Computed values

binary-encounter-Bethe (BEB) theory on G0W0 levels//ωB97X-D3(BJ) gives gaseous Ru(CO)3(PF3) (name: tricarbonyl(trifluorophosphine)ruthenium) (remark: not checked against measurements) a peak total electron-impact ionization cross section of 20.8 Å² and an electron energy at the peak of the ionization cross section of 94 eV. binary-encounter-Bethe (BEB) theory on G0W0 levels//ωB97X-D3(BJ) gives gaseous WO2Et2 (name: diethyldioxotungsten) (remark: not checked against measurements) a peak total electron-impact ionization cross section of 19.7 Å² and an electron energy at the peak of the ionization cross section of 78 eV. binary-encounter-Bethe (BEB) theory on G0W0 levels//ωB97X-D3(BJ) predicts that gaseous FeCl3 (name: iron trichloride) (remark: not checked against measurements) has a peak total electron-impact ionization cross section of 13.0 Å² and an electron energy at the peak of the ionization cross section of 75 eV. binary-encounter-Bethe (BEB) theory on G0W0 levels//ωB97X-D3(BJ) predicts that gaseous BBr3(PMe3) (name: tribromo(trimethylphosphine)boron) (remark: this method missed its lab check) has a peak total electron-impact ionization cross section of 28.7 Å². binary-encounter-Bethe (BEB) theory on G0W0 levels//ωB97X-D3(BJ) gives gaseous nOctSH (name: 1-octanethiol) (remark: this method missed its lab check) a peak total electron-impact ionization cross section of 27.6 Å². binary-encounter-Bethe (BEB) theory on G0W0 levels//ωB97X-D3(BJ) predicts that gaseous OsCl3 (name: osmium trichloride) (remark: not checked against measurements) has a peak total electron-impact ionization cross section of 16.0 Å² and an electron energy at the peak of the ionization cross section of 70 eV. binary-encounter-Bethe (BEB) theory on Hartree-Fock orbitals with an ωB97M-V threshold predicts that gaseous Al(O2CH) (name: (formato)aluminium) (remark: this method missed its lab check) has a peak total electron-impact ionization cross section of 7.31 Å². binary-encounter-Bethe (BEB) theory on Hartree-Fock orbitals with an ωB97M-V threshold gives gaseous TeMe(OSiMe3) (name: methyl(trimethylsiloxo)tellurium) (remark: this method missed its lab check) a peak total electron-impact ionization cross section of 20.8 Å². binary-encounter-Bethe (BEB) theory on G0W0 levels//ωB97X-D3(BJ) predicts that gaseous GeClBr2 (name: dibromochlorogermyl radical) (remark: this method missed its lab check) has a peak total electron-impact ionization cross section of 15.3 Å². binary-encounter-Bethe (BEB) theory on Hartree-Fock orbitals with an ωB97M-V threshold gives gaseous Mg(OH) (name: hydroxomagnesium) (remark: this method missed its lab check) a peak total electron-impact ionization cross section of 5.05 Å². binary-encounter-Bethe (BEB) theory on Hartree-Fock orbitals with an ωB97M-V threshold gives gaseous SiMe3(NCO) (name: (isocyanato)trimethylsilane) (remark: this method missed its lab check) a peak total electron-impact ionization cross section of 15.5 Å². binary-encounter-Bethe (BEB) theory on G0W0 levels//ωB97X-D3(BJ) predicts that gaseous GaMe2(OCH2CF3) (name: dimethyl(2,2,2-trifluoroethoxo)gallium) (remark: this method missed its lab check) has a peak total electron-impact ionization cross section of 18.2 Å². binary-encounter-Bethe (BEB) theory on G0W0 levels//ωB97X-D3(BJ) predicts that gaseous SiH(NEt2)2 (name: bis(diethylamido)hydridosilicon) (remark: this method missed its lab check) has a peak total electron-impact ionization cross section of 32.9 Å². binary-encounter-Bethe (BEB) theory on G0W0 levels//ωB97X-D3(BJ) predicts that gaseous Ti(MeCp)H3 (name: trihydrido(methylcyclopentadienyl)titanium) (remark: not checked against measurements) has a peak total electron-impact ionization cross section of 19.8 Å² and an electron energy at the peak of the ionization cross section of 72 eV. binary-encounter-Bethe (BEB) theory on Hartree-Fock orbitals with an ωB97M-V threshold gives gaseous Pt(CO)2(thf) (name: dicarbonyl(tetrahydrofuran)platinum) (remark: not checked against measurements) a peak total electron-impact ionization cross section of 22.3 Å² and an electron energy at the peak of the ionization cross section of 84 eV. binary-encounter-Bethe (BEB) theory on G0W0 levels//ωB97X-D3(BJ) predicts that gaseous TeI4 (name: tellurium tetraiodide) (remark: this method missed its lab check) has a peak total electron-impact ionization cross section of 28.5 Å².